## HfNbCN in R3m, on the lattice of TiNbCN
DFT (PBEsol) results
near-Fermi-level density of states (DOS, window half-width ≈ 0.2 eV): 0.295 states/eV per atom
mean Fermi speed: 7.294 10⁵ m/s

## orthorhombic Ag2AuSn3 in Fmm2, uniaxial strain ε = -2% along [100]
PBE+D3(BJ) results
near-Fermi-level density of states (DOS, window half-width ≈ 0.2 eV): 0.347 states/eV per atom
strain energy per atom: 2.582 meV/atom
longitudinal stress in uniaxial tension (+) or compression (−): -1.911 GPa

## C15 CaPd2, at p = 1.5 GPa
AM05 results
near-Fermi-level density of states (DOS, window half-width ≈ 0.2 eV): 0.553 states/eV per atom

## trigonal Co5CuPt2 in P3m1
LDA (VWN) results
near-Fermi-level density of states (DOS, window half-width ≈ 0.2 eV): 0.891 states/eV per atom
spin polarization near the Fermi level: -59.63 %
largest local spin magnetic moment μ_spin: 1.843 Bohr magnetons